Simulation summary

| Crystal | Case | Method | Remark | Result |
|---|---|---|---|---|
| intermediate in the aqueous cleavage of the Si-H bond of SiH(GeH3)F-H (a cluster model of SiGe) by HF2⁻ | 3 further explicit waters, etchant at 1 mol/L, associative path; at this point: adduct | ωB97M-V/SMD//B3LYP-D4 | - | bond order (Wiberg) of the Si–H linkage to the departing fragment 0.91; IAO-derived charge of the silicon center 0.99 e; partial charge on the leaving hydrogen from intrinsic atomic orbital analysis -0.19 e |
| gaseous Ni(allyl) | name: (allyl)nickel | ωB97M-V//ωB97X-D3(BJ) | spin-contaminated | E(cation, optimized) − E(cation, neutral geometry) -0.20 eV |
| the aqueous cleavage of the Si-Si bond of SiH2F-SiH3 (a cluster model of silicon) by HF2⁻ | 3 further explicit waters, etchant at 1 mol/L, associative path | LC-ωPBE-D3(BJ)/SMD//B3LYP-D4 | this method missed its lab check; the change with temperature is unreliable | base-10 logarithm of the per-bond Eyring rate in s⁻¹ at 80 °C and an etchant concentration of 1 mol L⁻¹ -1.1 |
| SiCl₃N(CH₃)₂* on tetragonal MoSi₂(110) (Mo/Si termination) | - | optB88-vdW//rev-vdW-DF2 | the same calculation in rev-vdW-DF2 missed its lab check | chemisorption or physisorption energy (negative if bound) -1.74 eV; ΔEf (references: CH₄(g), NH₃(g), SiH₄(g), HCl(g), H₂(g)) -2.96 eV |
| am-InGaZnO₄ | Zn atom (bonded to 4 O; 3.40 Å from the defect) at an O vacancy holding one H (charge -1; as H on metal; the missing O was bonded to 2 In, 1 Ga and 1 Zn; nearest metals In at 2.1 Å, Ga at 2.1 Å, Zn at 2.2 Å, In at 2.3 Å and Zn at 3.3 Å) | r²SCAN | such values missed their lab check; a learned potential made the glass; it may ionize in a larger cell; metals trap two of the electrons, and in HSE06 such forms are almost never as stable as charge +1 | ⁶⁷Zn NQCC (C_Q) -17.6 MHz; EFG tensor asymmetry 0.77 |
| gas-phase silylation reaction ZrCl₄ + SiH₄ → Zr(SiH₃)Cl₃ + HCl | - | PBE0-D3(BJ)//ωB97X-D3(BJ) | not checked against measurements | enthalpy change from reactants to products at 298 K 189.6 kJ/mol |
| single Cu adatom on the W(110) surface whose outermost layer is one-quarter Mn | - | GGA-PBEsol | not checked against measurements; a lower route may have been missed; the added element's arrangement is assumed | surface migration energy by the hopping mechanism, easiest direction 0.438 eV |
| TiN(001)/amorphous HfO₂/TiN(001) | O atom (bonded to 1 Al at 1.84 Å and 2 Hf at 2.01 to 2.15 Å; bonded to the added Al; 4.4 Å into the amorphous HfO2 from the electrode's outer plane) at Al on N's site (2.6 Å into the amorphous HfO2 from the electrode's outer plane) in a stack | PBEsol ΔSCF on r2SCAN geometries | atoms' shifts narrowly missed their lab check; one small model of the interface; the stack has a lower, rebuilt form; includes a wider rearrangement of the stack; atoms move off their sites | defect-induced shift in the O 1s binding energy of the same atom 1.19 eV; O 1s ΔBE, initial-state part (with defect minus without, same atom) 0.98 eV; contribution of final-state screening to the oxygen 1s XPS shift compared with the same atom without the defect 0.21 eV |
| amorphous multicomponent oxide with In, Ga and Zn cations in a mole ratio of 4:1:1 | O atom (bonded to 2 In, 1 Ga and 1 Zn at 1.87 to 2.25 Å), defect-free, quenched sample 1 | LAK on r2SCAN geometries | such values missed their lab check; a learned potential made the glass | oxygen-17 quadrupolar coupling C_Q -1.53 MHz |
| adsorbate-free Cu(111) surface | ordered monolayer of the thiol C18H38S (R-SH → RS* + ½ H2, R = octadecyl), 3.64 molecules per nm², 1 per cell | optB88-vdW on rev-vdW-DF2 geometries | not checked against measurements; without the metal adatoms that real thiolates bind | SAM formation energy per molecule vs the unfunctionalized surface and gas-phase precursor (negative if exothermic) -3.18 eV |
| (2×1)-reconstructed Ge(100) surface with each dimer capped by one OH and one H and all OH on the same side of the row | band of the Ge-H stretch of GeH bonded to three Ge (3 modes per cell) at the reacting site after the step O-H* + HfCl4 → O-HfCl3* + HCl, 1.3 nm² cell | rev-vdW-DF2 | not checked against measurements; the product may have lower forms | IR band intensity per simulation cell (electric field along the surface normal) 26 km/mol |
| Al substituting for one Ru atom 0.8 Å beneath the stepped Ru(10-15) surface | - | rev-vdW-DF2 | this method missed its lab check on pure metals | Al_Ru defect formation energy with chemical potentials from solid Al and solid Ru -1.63 eV; segregation energy ΔE_seg referenced to a like site 3.9 Å beneath the surface (negative values favour this site) -0.92 eV |
| wurtzite GaN co-doped with Zn (8.33% of cation sites) and Ti (8.33% of cation sites) | (0001) film at +2% biaxial strain, one quasi-random Ga40Zn4Ti4N48 cell | r2SCAN+rVV10 | - | Bader charge of Ga (average) 1.66 e; Bader charge of Zn (average) 1.12 e; Bader charge of Ti (average) 2.05 e; Bader charge of N (average) -1.65 e |
| amorphous In-Zn oxide (In:Zn = 1:1) | O atom (bonded to 3 In; 1.50 Å from the defect) at interstitial H (charge +1; as a hydroxyl; nearest metals Zn at 2.2 Å, Zn at 2.4 Å, Zn at 2.5 Å, In at 2.6 Å and In at 2.7 Å) | HSE06 on r2SCAN geometries | such values missed their lab check; a learned potential made the glass; includes a lasting rearrangement of the glass | oxygen-17 quadrupolar coupling C_Q 4.20 MHz |
| the gas-phase dissociative electron attachment e⁻ + SnMe2(tBu) → SnMe(tBu)⁻ + CH3 | - | PBE0-D3(BJ)//ωB97X-D3(BJ) | not checked against measurements | reaction threshold energy from thermochemistry at 0 K 0.81 eV |
| gas-phase reaction HfF4(OH2) → HfF4 + H2O | - | a collision-limit estimate on r2SCAN-D4//PBE0-D3(BJ) | not checked against measurements | upper-limit estimate of log10(k∞ / s⁻¹) at T = 200 °C 8.2; upper-limit estimate of log10(k∞ / s⁻¹) at T = 300 °C 9.5; upper-limit estimate of log10(k∞ / s⁻¹) at T = 400 °C 10.4 |